{"compound": "TiF4 on O-precovered Ir(111) (quarter monolayer, fcc hollows, 2×2 periodicity)", "system": "molecularly adsorbed at 0.98 per nm²", "method": "r2SCAN+rVV10", "remark": "partly dissociated, with a bond stretched by over 18%; a bond of the surface opens", "net atoms-in-molecules (Bader) charge on the adsorbate [e]": -0.22, "ΔΦ_ads [eV]": 0.92}
{"compound": "β-Si3N4(0001) terminated with 6.0 NH2/nm² and 6.0 NH/nm²", "system": "etch step (*N)SiF3 + HF(g) + NH3(g) → *NH + NH3(g) + SiF4(g) (HF breaking the last Si-N back bond, with NH3 as the proton's relay; once the site has reacted with 2 HF; the site also has a dative bond), cell area 1.50 nm²", "method": "rev-vdW-DF2//r2SCAN+rVV10", "remark": "r2SCAN+rVV10 missed its lab check on barriers; the reference surface relaxed to a lower form", "reaction barrier with respect to the adsorbed reactant [eV]": 0.78, "E_TS − E_separated reactants [eV]": -0.47, "reverse barrier from the adsorbed products [eV]": 1.31, "overall energy barrier, desorption included (largest energy rise from any state to any later state) [eV]": 1.19}
{"compound": "clean (100) surface of TiN", "system": "reaction [CH3O]* + HfCl4 → Cl* + [CH3O]HfCl3 at a full inhibitor layer of trimethoxy(propyl)silane (bound by Si(nPr)(OMe)3 → SiC5H13O2* + CH3O*; 1.7 per nm²), lateral cell area 1.78 nm², under 10 Pa of gas", "method": "transition-state theory on rev-vdW-DF2//r2SCAN+rVV10", "remark": "not checked against measurements; from a constrained structure, not a true saddle; in the adsorbed product the ligand only bridges to the surface; its electronic state is in doubt; the top may be a constrained point on the way into the layer; with estimated vibrations", "log10 of the net rate per site in s⁻¹ at 150 °C, ignoring competing reactions": 0.7, "log10 of the net rate per site in s⁻¹ at 250 °C, ignoring competing reactions": 0.3, "log10 of the net rate per site in s⁻¹ at 350 °C, ignoring competing reactions": 0.1}
{"compound": "D022 TaNi3", "method": "RPBE", "remark": "not checked against measurements", "S_F, summed over both spins [Å⁻²]": 22.1, "Fermi velocity averaged over the Fermi surface [×10⁵ m/s]": 4.74, "N(E_F) [states/(eV atom)]": 0.404}
{"compound": "nitrogen vacancy near the Al2O3/GaN(0001) interface", "system": "interface 2: N-polar GaN(000-1) against Al2O3, site 0.9 Å into GaN with 1 Al and 3 Ga neighbours", "method": "TASK", "remark": "one site in one model; not converged with the cell's size; the same calculation in HSE06 missed its lab check", "U_eff = E(q+1) + E(q−1) − 2E(q) at q = +2 [eV]": -0.16}
{"compound": "monoclinic HfO2", "space_group": "P21/c", "system": "Nb_Hf center", "method": "r²SCAN", "remark": "the spin is unsure", "Nb site-projected magnetic moment inside the PAW augmentation sphere, defect charge -2 [Bohr magnetons]": 0.89}
{"compound": "a 2-atom Ir cluster on Cu(111)", "system": "lowest form found, unreacted with the surface", "method": "GGA-PBEsol", "remark": "the same calculation in r2SCAN+rVV10 missed its lab check", "energy gain per atom on clustering of isolated adatoms (positive if clustering is favorable) [eV]": 0.77, "adatom detachment energy (one atom, final state an isolated adatom) [eV]": 1.55, "ΔE per atom relative to bulk metal [eV]": 2.71, "mean adsorption energy per atom relative to free atoms (positive = exothermic) [eV]": 5.67}
{"compound": "Zn(NH3)(OH)(H2O)3⁺ (aq)", "system": "trigonal-bipyramidal coordination, total spin 0", "method": "B3LYP-D4/C-PCM with no outer waters", "zinc–nitrogen bond distance for the ammine ligand [Å]": 2.049, "Zn–OH distance [Å]": 1.912, "distance from Zn to the nearest coordinated water oxygen [Å]": 2.106, "longest Zn–water bond distance [Å]": 2.249}
{"compound": "bare InAs (110) substrate", "system": "surface As atom (bonded to 3 In; level with the surface's top heavy atom; one of 6 alike)", "method": "r2SCAN on r2SCAN+rVV10 geometries", "Bader charge on As in the ground state [e]": -0.66, "atoms-in-molecules (AIM) charge on As with the core vacancy present and its charge counted [e]": -0.71}
{"compound": "bare ruthenium (0001) substrate", "system": "band of the rock of CH3 bonded to N (mixed with the antisymmetric deformation of CH3 bonded to N; the highest in wavenumber of 4 such; 4 modes per cell) at the reacting site after the step Hf(NMe2)4 → Hf(NMe2)3* + NMe2*, simulation cell of 1.0 nm²", "method": "rev-vdW-DF2", "remark": "not checked against measurements; the product may have lower forms", "infrared band strength per cell for out-of-plane polarisation [km/mol]": 9.2}
{"compound": "a free-standing (100) film of 6 cation layers cut from rutile (P42/mnm) SnO2", "system": "2×1 cell, with 1 NH3 taken up on each face per 30 Å² cell", "method": "r2SCAN+rVV10", "remark": "not checked against measurements", "effective CN in cation plane 1, numbered from the surface inward and averaged over both faces": 5.4, "effective CN in cation plane 2, numbered from the surface inward and averaged over both faces": 6.0, "effective CN in cation plane 3, numbered from the surface inward and averaged over both faces": 6.0}
{"compound": "the reaction Mo(CH3)Br3* → MoBr3* + CH3* on Mo(110)", "method": "harmonic transition-state theory on optB88-vdW//rev-vdW-DF2", "remark": "the same calculation in rev-vdW-DF2 missed its lab check on barriers; the path may rise further; only an estimate, as no saddle converged; a reactant or product has no intact minimum; further bonds break past the saddle", "log10 of the forward rate coefficient in s⁻¹ at 200 °C": 11.8, "log10 of the forward rate coefficient in s⁻¹ at 300 °C": 11.9, "log10 of the forward rate coefficient in s⁻¹ at 400 °C": 12.0}